Calculated properties

Task: estimate the RPBE//rev-vdW-DF2 result for the reaction cyclo[C(C(C)(CH2))CCHC(CH3)(O)CHCH]* + O* → cyclo[C(C(C)(CH2))CCC(CH3)(O)CHCH]* + OH* on Ru(10-11) (remark: not checked against measurements).
Answer: reaction energy with each species adsorbed separately 0.50 eV

Task: estimate the DFT-r2SCAN result for fluorine at an interstitial site in zinc-blende SiGe (atomically ordered alloy, defect with charge q = -1) (remark: such values missed their lab check; one k-point can split like atoms by about 0.3 eV).
Answer: average change in germanium 2p binding energy from its perfect-crystal value for 3 atoms 2.7 Å from the defect center (initial-state approximation) -0.52 eV, average change in germanium 2p binding energy from its perfect-crystal value for 3 atoms 2.9 Å from the defect center (initial-state approximation) -0.29 eV, Ge 2p initial-state CLS (binding-energy scale, perfect-crystal reference) of one atom at a distance of 4.4 Å from the defect centre -0.52 eV and average change in germanium 2p binding energy from its perfect-crystal value for 3 atoms 4.9 Å from the defect center (initial-state approximation) -0.33 eV

Q: What does transition-state theory on rev-vdW-DF2//r2SCAN+rVV10 give for the reaction [C4H9S]* + MoO2Cl2 → Cl* + [C4H9S]MoO2Cl at a full inhibitor layer of butanethiol (bound by BuSH + OH* → C4H9S* + H2O; 3.3 per nm²), less one molecule per cell, on a-HfO2 with a surface OH coverage of 6.7 per nm² (lateral cell area 1.19 nm², under 10 Pa of gas) (remark: not checked against measurements; from a constrained structure, not a true saddle; one patch of a glass that a learned potential made; the constraint may raise the top; with estimated vibrations)?
A: The log10 of the net rate per site in s⁻¹ at 250 °C, for this reaction in the absence of competing ones is 4.1, the log10 of the net rate per site in s⁻¹ at 400 °C, for this reaction in the absence of competing ones is 3.5 and the log10 of the net rate per site in s⁻¹ at 550 °C, for this reaction in the absence of competing ones is 2.7.

Q: What does scalar-relativistic r2SCAN give for an isolated system of one neutral sodium atom and one neutral magnesium atom (lowest-energy spin-unrestricted solution found)?
A: The spin-squared expectation value ⟨S²⟩ at 2.4 Å is 0.77, the spin-squared expectation value ⟨S²⟩ at 2.6 Å is 0.77, the spin-squared expectation value ⟨S²⟩ at 2.8 Å is 0.77 and the spin-squared expectation value ⟨S²⟩ at 3 Å is 0.77.

Q: What does DFT-HSE06 give for a molybdenum dopant on an indium site in cubic In2O3 (In site type: 6 × O at mean 2.19 Å, spin polarization 0 μB at q = +3 and 1 μB at q = +2) (remark: the host also self-traps holes; such values missed their lab check)?
A: The emission linewidth at 0 K for hole capture by the +2 charge state is 0.47 eV.

Task: estimate the DFT-r2SCAN result for an O atom (bonded to 1 In, 1 Ga and 2 Zn; 2.78 Å from the defect) at an O vacancy (charge 0; the missing O was bonded to 1 In and 2 Ga; nearest metals Ga at 1.7 Å, In at 2.0 Å, Ga at 2.1 Å, Ga at 3.0 Å and Zn at 3.3 Å) in amorphous InGaZnO4 generated with a cooling rate of 270 K/ps (remark: not checked against measurements; a learned potential made the glass; with the core hole its sign may differ).
Answer: O 1s BE shift (initial state only) vs. mean O BE of the defect-free film 0.24 eV and initial-state ΔBE(O 1s) vs. the same atom without the defect -0.28 eV

Q: What does rev-vdW-DF2 give for IrCp(CO)2 adsorbed on Ir(111)?
A: The shortest bond between an Ir atom of the adsorbate and an Ir atom of the surface is 2.56 Å, the shortest C-Ir distance (adsorbate C, surface Ir) is 1.98 Å, the maximum C-C bond length within the adsorbate is 1.52 Å, the longest Ir-C bond length in the adsorbate is 2.14 Å and the longest C-O bond length in the adsorbate is 1.18 Å.

Task: estimate the RPBE result for W_1 on Cu(100) (no chemical reaction with the support) (remark: the same calculation in r2SCAN+rVV10 missed its lab check).
Answer: −E_ads, relative to the free atom (positive for stable adsorption) 2.97 eV

Q: What does DFT-HSE06 give for platinum at an interstitial site in β-Si3N4 (charge +1, spin 1/2, about Ci symmetry, nucleus: Si with 4 N at 1.73 to 1.78 Å, 3.45 Å from the atom with the most spin, mean of 4 alike)?
A: The site spin magnetisation (Voronoi-cell integration) is 0.003 electrons and the d-orbital spin population in the atom's PAW sphere is 0.001 electrons.

Q: What does r2SCAN + spin-orbit coupling give for RuScSi (P-62m, #189) (cell and coordinates from the r²SCAN meta-GGA)?
A: The a-axis ρ₀λ figure of merit in the constant-mean-free-path approximation is 206 ×10⁻¹⁶ Ω m², the ρλ along the c axis at constant λ is 13.6 ×10⁻¹⁶ Ω m² and the ratio λ/⟨σ⟩ of mean free path to direction-averaged conductivity (constant λ) is 36.1 ×10⁻¹⁶ Ω m².

Task: estimate the LC-ωPBE result for a dangling bond on a Ga atom back-bonded to two As and one O, near the interface between Al2O3 and In0.5Ga0.5As(001) terminated by cations (0.5 Å into the In0.5Ga0.5As from interface 1, the upper cation-terminated (001) face of In0.5Ga0.5As against Al2O3, total charge 0, reaction: Ga• + H2O → Ga-OH + H) (remark: one path at one site in one model; the dangling bond's spin starts on another atom; the released atom ends up bonded, not free; the reactants have a lower arrangement; not checked against measurements).
Answer: initial-state energy relative to the isolated neutral dangling bond and gas-phase H2O -0.44 eV

Q: What does ωB97M-V/SMD//B3LYP-D4 give for OH⁻-induced splitting of GeH(SiH3)F-SiH3 (SiGe model cluster) at its Ge–Si bond under aqueous conditions (3 added explicit waters, c(etchant) = 1 mol/L, along the associative path) (remark: this method missed its lab check; rough, as its top isn't a saddle; a lower path may exist; ωB97M-V's barriers for Ge and SiGe are far above those from measured etch rates)?
A: The gas-phase ΔEel part of the activation Gibbs energy at 25 °C is 217.6 kJ/mol, the continuum solvation contribution to ΔG‡ at 25 °C is -58.2 kJ/mol, the ZPE part of the Gibbs barrier (25 °C) is -6.5 kJ/mol, the thermal enthalpy correction to ΔG‡ (excluding ZPE) at 25 °C is -2.0 kJ/mol and the entropic barrier −TΔS‡ at 25 °C is 2.6 kJ/mol.